{"compound": "Si0.5Ge0.5(100) with every Si–Ge dimer saturated by OH (on Si) and H (on Ge), adjacent dimers in a row oppositely oriented", "system": "Cl atom (in Cl5Si2; bonded to Si; one of 5 alike) of the adsorbed product of the step O-H* + Si2Cl6 → O-Si(SiCl3)Cl2* + HCl (SiCl3 = trichlorosilyl), surface coverage 0.82 nm⁻²", "method": "r²SCAN+rVV10", "remark": "one random arrangement of the alloy; the product may have lower forms", "bonded Cl–Si distance [Å]": 2.05, "height above the topmost non-hydrogen atom of the adsorbate-free surface [Å]": 2.1}